crystal  symmetry  case  method  remark  result
Mg<sub>3</sub>TiNi<sub>2</sub> intermetallic  Fd-3m, no. 227  geometry optimized at the r²SCAN level  GGA-PBEsol  -  product ρλ of resistivity and mean free path (constant mean free path) 22.8 ×10⁻¹⁶ Ω m²
bare Rh(111)  -  N atom (in NH2; bonded to 2 H, and to 2 Rh of the surface; one of 2 alike) of the adsorbed product of the step N2H4 → NH2* + NH2* (N2H4 dissociates at its N-N bond), coverage 1.01 per nm²  r2SCAN+rVV10  the product may have lower forms  bond length N-H 1.02 Å; bond length N-Rh (to the surface) 2.06 Å; height above the adsorbate-free surface's top heavy atom 1.7 Å
bare Mo(110) surface  -  reaction Mo(MeCp)(CO)2(NO) → O* + C8H7MoNO2* (Mo(MeCp)(CO)2(NO) = dicarbonyl(methylcyclopentadienyl)(nitrosyl)molybdenum) at a full inhibitor layer of acetic acid (bound by AcOH → C2H3O* + O* + ½ H2; 3.9 per nm²), 1.54 nm² surface unit cell, gas-phase pressure of 10 Pa  transition-state theory on r2SCAN+rVV10  not checked against measurements; from a constrained structure, not a true saddle; with estimated vibrations  log10 of the reverse rate constant in s⁻¹ (250 °C) -11.9; log10 of the reaction probability per collision (250 °C) 0.0
amorphous SiO<sub>2</sub> with 4.1 OH per 100 Å² of surface  -  reaction O-[C5H13O2Si]* + MoO2Cl2 → O-MoOCl2(O[C5H13O2Si])* at a full inhibitor layer of trimethoxy(propyl)silane (bound by Si(nPr)(OMe)3 + H* → SiC5H13O2* + CH4O; 2.8 per nm²), 1.45 nm² surface unit cell, gas-phase pressure of 10 Pa  transition-state theory on HSE06-D3(BJ)//r2SCAN+rVV10  not checked against measurements; one patch of a glass that a learned potential made; the product can fall back, so it assumes a further step that takes 1 s; the slab has a lower form; with estimated vibrations  log10 of the net rate per site in s⁻¹, ignoring competing reactions (250 °C) -10.9; log10 of the net rate per site in s⁻¹, ignoring competing reactions (400 °C) -11.7; log10 of the net rate per site in s⁻¹, ignoring competing reactions (550 °C) -12.2
rhombohedral Sb2Te3  R-3m  interstitial Cr  r2SCAN+rVV10  a lower state may be missing  unpaired electrons (charge +1) 5; local moment on the Cr atom (charge +1, in its PAW sphere) 3.59 μB
gas-phase dipolar dissociation Si(CF<sub>3</sub>)<sub>4</sub> + e⁻ → Si(CF<sub>3</sub>)<sub>3</sub>⁺ (rearranged) + CF<sub>3</sub>⁻ + e⁻  -  -  PBE0-D3(BJ)//ωB97X-D3(BJ)  not checked against measurements  thermochemical threshold energy at 0 K 8.52 eV
Cl-terminated Si(100)-(2×1), one Cl per dimer atom  -  etch step Cl(g) → Cl (on the site's own Si), with the surface's Ge-Si (the named bond) parted (the first reaction of Cl• near the Si-Ge back bond of (*Ge)(*Si)SiCl2; once the site has reacted with 1 Cl2; Ge in place of one of the site's Si neighbours), surface unit cell of 1.18 nm²  rev-vdW-DF2//r2SCAN+rVV10  not checked against measurements; includes the strain of a crowded layer; the path was followed in a higher electronic state; without the halogen atom's spin-orbit coupling  reaction energy (from the separated reactants to the product) -2.49 eV
the gas-phase dissociative ionization e⁻ + CF3CF=CHF → CHFCFCF2 + F⁺ + 2 e⁻  -  parent molecule: (Z)-1,2,3,3,3-pentafluoropropene  PBE0-D3(BJ)//ωB97X-D3(BJ)  -  thermochemical threshold energy at 0 K 22.23 eV
gas-phase reaction AlMe2(OiPr) → AlHMe2 + Me2CO  -  -  transition-state theory on CCSD(T)//PBE0-D3(BJ)  not checked against measurements; the saddle lies below the separated products  log10 of the high-pressure rate constant in s⁻¹ (200 °C) -3.1; log10 of the high-pressure rate constant in s⁻¹ (300 °C) -0.2; log10 of the high-pressure rate constant in s⁻¹ (400 °C) 1.9
InGaZnO<sub>4</sub> in the amorphous state  -  O atom (neighbours Ga at 1.83 Å (which has 4 O), Zn at 1.87 Å (4 O), Zn at 2.05 Å (5 O), Zn at 2.24 Å (5 O); 3.67 Å from the defect) at an O vacancy holding one H (charge -1; as H on metal; the missing O was bonded to 2 In and 1 Zn; nearest metals In at 2.0 Å, In at 2.1 Å, Zn at 2.4 Å, Ga at 2.8 Å and Ga at 2.9 Å)  r²SCAN  not checked against measurements; a learned potential made the glass; metals trap two of the electrons, and in HSE06 such forms are almost never as stable as charge +1; without the cell's charged background, about 0.2 eV higher per unit of positive charge; with the core hole its sign may differ  initial-state O 1s binding-energy shift (relative to its element's mean in the defect-free film) -0.18 eV; initial-state O 1s binding-energy shift (relative to the same atom without the defect) 0.32 eV
an O dangling bond (backed by two Hf) near the interface of amorphous HfO2 on monolayer WS2  -  1.2 Å into the amorphous HfO2 from interface 1  TASK  one site in one model; one charge is only metastable; the same calculation in HSE06 missed its lab check  transition level above valence band of monolayer WS2 (0/-1) -0.21 eV
In-doped wurtzite AlN with In on 16.7% of cation sites  -  (0001)-oriented film at 0% epitaxial strain, biaxial, one Al<sub>40</sub>In<sub>8</sub>N<sub>48</sub> special quasirandom structure, uniform switching through the hexagonal layered (h-BN-type) phase  r2SCAN+rVV10  -  volume per cation site (at the transition state) 20.29 Å³; c/a ratio (at the transition state) 1.468; computed band gap (at the transition state) 2.94 eV
α-quartz germanium dioxide  -  N on the O site (N<sub>O</sub>), charge 0, spin 1/2, about C1 symmetry, nucleus: N with 2 Ge at 1.82 to 1.83 Å, part of the defect and with the most spin  DD-PBE0 on HSE06 geometries  the sign means little, as η is near 1  quadrupole coupling eQVzz/h of ¹⁴N 4.46 MHz
the gas-phase dissociation C3H6 → allyl + H  -  parent molecule: propene, allyl: allyl radical  r2SCAN-D4//ωB97X-D3(BJ)  not checked against measurements  bond dissociation energy at 0 K 3.42 eV
amorphous Al2O3 with 7.2 OH per nm²  -  reaction HBpin → B(pin)* + H* (HBpin = pinacolborane), 1.11 nm² cell, gas at 10 Pa  transition-state theory on HSE06-D3(BJ)//r2SCAN+rVV10  r2SCAN+rVV10 missed its lab check on sticking probabilities; includes a surface proton's move; one patch of a glass that a learned potential made; the product can fall back, so it assumes a further step that takes 1 s; the product is barely a minimum; the slab has a lower form; with estimated vibrations  log10 of the net rate per site in s⁻¹, ignoring competing reactions (150 °C) -10.2; log10 of the net rate per site in s⁻¹, ignoring competing reactions (250 °C) -9.8; log10 of the net rate per site in s⁻¹, ignoring competing reactions (350 °C) -10.6; log10 of the net rate per site in s⁻¹, ignoring competing reactions (450 °C) -11.2
Hf<sub>0.5</sub>Zr<sub>0.5</sub>O<sub>2</sub> in space group Pca2₁ (No. 29)  -  single-domain (101) epitaxial film at +1% in-plane biaxial strain, single Hf<sub>16</sub>Zr<sub>16</sub>O<sub>64</sub> SQS, 1 ∥ long axis, 3 ∥ polarization defined relative to the fluorite phase  GGA-PBEsol  not checked against measurements  piezoelectric constant e33 -1.40 C/m²; piezoelectric constant e31 -1.76 C/m²; piezoelectric constant e32 -1.53 C/m²; piezoelectric constant e15 -0.26 C/m²; piezoelectric constant e24 0.76 C/m²
3C-silicon carbide  F-43m, no. 216  W on the C site (W<sub>C</sub>), RTA at 300 K, 1×10²⁰ cm⁻³ defects in the +4 charge state, W displaced on relaxation into an interstitial–vacancy-like pair, without phonon–carrier scattering  HSE06 (partly with r2SCAN force constants) + T-matrix and Boltzmann transport  the same calculation in r2SCAN missed its lab check on dopants that give free carriers; the defect's scattering is probably a little low; may not be converged in the phonon mesh  phonon frequency (below which 50% of the heat is carried) 1.9 THz; phonon mean free path (below which 50% of the heat is carried) 990 nm
initially unpassivated, dimerized germanium (100) in the buckled p(2×2) structure, after adsorbing 12.5 chlorine atoms per nm²  -  surface unit cell of 1.28 nm²  r2SCAN+rVV10  a rebuilt layer, which a real surface needn't reach; from a provisional projection  mean ICOHP of the intact back bonds to Ge before the modification (surface Ge bonded to 1 Cl of the added atoms) -4.83 eV; mean ICOHP of the intact back bonds to Ge after the modification (surface Ge bonded to 1 Cl of the added atoms) -5.11 eV
Sn-alloyed polar Pca2₁ HfO<sub>2</sub> with Sn on 12.5% of cation sites  -  0 GPa, Hf<sub>28</sub>Sn<sub>4</sub>O<sub>64</sub> quasirandom supercell, single configuration, single domain, 1-axis on the long axis, 3-axis on the polarization vector as defined from cubic fluorite  HSE  not checked against measurements  piezoelectric constant d33 -4.6 pm/V; piezoelectric constant d31 -15.9 pm/V; piezoelectric constant d32 -0.3 pm/V; piezoelectric constant d15 -8.9 pm/V; piezoelectric constant d24 3.3 pm/V; piezoelectric constant d33,f of a clamped film (along c) -6.04 pm/V
an adlayer of SiCl on Co(0001)  -  0.85 nm² cell  r2SCAN+rVV10//rev-vdW-DF2  not checked against measurements; at best metastable in rev-vdW-DF2; a forced packing, past saturation; its magnetic state may differ from rev-vdW-DF2's  mean formation energy per adsorbate (11.8 per nm², against SiH4(g), HCl(g) and H2(g)) -1.28 eV; mean formation energy per adsorbate (12.9 per nm², against SiH4(g), HCl(g) and H2(g)) -0.90 eV
gaseous SiMe2Br  -  name: bromodimethylsilicon  PBE0-D3(BJ)//ωB97X-D3(BJ)  not checked against measurements  vertical ionization energy 7.82 eV; adiabatic ionization energy 6.73 eV; vertical electron affinity 0.76 eV; adiabatic electron affinity 1.50 eV; anion vertical detachment energy 2.18 eV
zinc blende AlN with Sc on 29.2% of the cation sites  -  stress-free, one quasi-random Al34Sc14N48 cell  LDA  not checked against measurements  energy relative to the wurtzite phase 103.6 meV per formula unit
gas-phase reaction CH2CHI → CH2CH + I  -  -  a collision-limit estimate on r2SCAN-D4//PBE0-D3(BJ) with Lindemann falloff  not checked against measurements  log10 of an upper bound on the rate constant in s⁻¹ (300 °C, in 100 Pa of N2) -9.1
rutile TiO2 with 1 Sn for Ti in 8 formula units  -  (001) film at -2% biaxial strain, space group Immm, the ideal rutile cell's axes a ≤ b, single domain at 0 K and fixed strain  r2SCAN+rVV10 with PBEsol's Born charges and ε∞  this method missed its lab check; functionals disagree over twofold along one direction; functionals give different space groups; undoped rutile TiO2 comes out much too soft  mean static permittivity 391; static permittivity normal to the film 216; static permittivity along a 479; static permittivity along b 479; static permittivity along c 216
gaseous Ir(C5Me5)(C2H4)⁺  -  doublet, cation of: (ethylene)(pentamethylcyclopentadienyl)iridium  ωB97X-D3(BJ)  -  zero-point energy 7.569 eV
2H-WSe<sub>2</sub> (P63/mmc) doped on the W site to Nb/(Nb + W) = 12.5% (2.0×10²¹ cm⁻³)  -  non-SOC calculation, bulk layered phase, ordered array of charge-neutral dopants, undoped lattice constants from r2SCAN+rVV10  r2SCAN on r2SCAN+rVV10 geometries  not checked against measurements  shift on doping of the lowest level into which the conduction band edge splits 0.076 eV; spectral weight of the lowest level into which the conduction band edge splits 85 %; shift on doping of the second-lowest level into which the conduction band edge splits 0.165 eV; spectral weight of the second-lowest level into which the conduction band edge splits 10 %
amorphous SiO2 with one OH group to six Si (modelled as Si36O75H6)  -  reaction Si-OH + HCl → Si-Cl + H2O of one molecule with one Si-OH bond, at one 1.62 Å bond picked for a low transition state, with the attacked Si bonded to 4 O, and the leaving O to 1 H and 1 Si at an angle of 118° to the bond  r2SCAN+rVV10  barely checked against measurements; the glass is a bond-switching model; probably about 0.2 eV too low, to judge by coupled cluster on molecules; a higher saddle may lie on the way  transition-state energy (relative to the free gas and the empty glass) 0.62 eV; activation barrier (from the molecule's lowest state beside the bond) 1.15 eV
a shorted capacitor of wurtzite Al0.67Sc0.33N (0001) between Al(111) electrodes  -  8 cation planes thick, ordered alloy with zigzag chains of the rarer cation, fcc Al strained to fit the film, abrupt single-domain model, with 1 N removed and 1 O added for each outermost cation at its top interface, polarized toward the top interface, planes counted from the interface that the polarization points away from  r2SCAN+rVV10  not checked against measurements; an electrode reconstructed  density of states at the Fermi level in cation plane 1 0.027 per eV per cation; density of states at the Fermi level in cation plane 2 0.0040 per eV per cation; density of states at the Fermi level in cation plane 3 0.0012 per eV per cation; density of states at the Fermi level in cation plane 4 0.0013 per eV per cation; density of states at the Fermi level in cation plane 5 0.0027 per eV per cation; density of states at the Fermi level in cation plane 6 0.0058 per eV per cation
copper  Fm-3m, no. 225  Al_Cu-H_i pair, separated by 2.03 Å, 4 host atoms adjacent to both, 5 Cu around H, 108-site supercell  r²SCAN  not checked against measurements  binding energy (positive if they attract) -0.204 eV
Ga/Ta co-doped orthorhombic Pbcn Hf<sub>0.5</sub>Zr<sub>0.5</sub>O<sub>2</sub> with 6.25% Ga and 6.25% Ta on the cation sites  -  fully relaxed, single Hf<sub>14</sub>Zr<sub>14</sub>Ga<sub>2</sub>Ta<sub>2</sub>O<sub>64</sub> SQS  GGA-PBEsol  not checked against measurements  shortest edge of the pseudocubic cell 4.915 Å; middle edge of the pseudocubic cell 5.166 Å; longest edge of the pseudocubic cell 5.665 Å
AlMe2Cl adsorbed on GaAs(110), with one OH on each top Ga and one H on each top As  -  coverage 0.74 per nm², intact  rev-vdW-DF2//r2SCAN+rVV10  not checked against measurements; the surface is metastable, as it has a lower form; at best metastable, as a reacted form is lower in r2SCAN+rVV10  adsorption energy (against half a free [AlMe2Cl]2 molecule) -1.11 eV
gas-phase reaction SiCl3(CH2CH2CH3) + SiF(OH)(OSiH3)2 → SiCl2(CH2CH2CH3)(OSiF(OSiH3)2) + HCl  -  second reactant: a molecular model of a silanol beside a fluoride; surface modeled: silica  ωB97X-D3(BJ)  -  reaction entropy at 298 K and 1 bar -69.2 J/(mol K); zero-point contribution to the reaction enthalpy -6.4 kJ/mol